First-principles data

When the surface reaction CH<sub>3</sub>_ads → CH<sub>2</sub>_ads + H_ads on single-crystal Ru(10-15) is calculated with rev-vdW-DF2 (remark: this method missed its lab check), the activation barrier from the adsorbed reactant is 0.57 eV.